Q: What does PBEsol on HSE06 geometries give for Li on Al's site next to a vacancy of N in wurtzite AlN in P63mc (charge +2, spin 1/2, about Cs symmetry, nucleus: N with 4 Al at 1.87 to 1.90 Å, 2.91 Å from the atom with the most spin)?
A: The isotropic ¹⁴N hyperfine coupling a is 1.44 MHz, the axial ¹⁴N hyperfine coupling b (A∥ = a + 2b) is 2.41 MHz, the quadrupole coupling eQVzz/h of ¹⁴N is 0.21 MHz and the net spin on the atom (in its Voronoi cell) is 0.045 electrons.